First-principles data

| compound | system | theory | remark | result |
|---|---|---|---|---|
| the gas-phase dissociative electron attachment e⁻ + SiMe3F → SiMe3⁻ + F | - | CCSD(T)//ωB97X-D3(BJ) | not checked against measurements | thermochemical onset at 0 K 5.98 eV |
| gaseous SiFCl | name: chlorofluorosilylene | ωB97X-D3(BJ) | - | Hirshfeld charge on Si 0.34 e; Hirshfeld charge on F -0.20 e; Hirshfeld charge on Cl -0.14 e |
| amorphous SiO₂ with 1.4 free OH per nm² | 1.45 nm² cell | r²SCAN+rVV10 | one patch of a glass that a learned potential made; the site is in a strained three-membered ring; the surface is metastable, as it has a lower form | valence band maximum of the slab relative to vacuum -7.85 eV; E_CBM − E_vac of the slab -2.07 eV |
| Mn on the Hf sublattice at the 180° domain boundary on (010) in polar orthorhombic Hf₀.₅Zr₀.₅O₂ (Pca2_1, No. 29) | with the tetragonal pattern reversed and the polar layers in register, which is locally Pbca, cations ordered in planes that alternate along c, charge 0, defect at (0, 0, 0) of the non-polar parent's cell, one defect per 53 Å² of wall | r²SCAN on r²SCAN+rVV10 geometries | not checked against measurements | binding energy of the defect to the domain wall, positive for attraction -0.001 eV; absolute energy difference between the two domains 0.001 eV |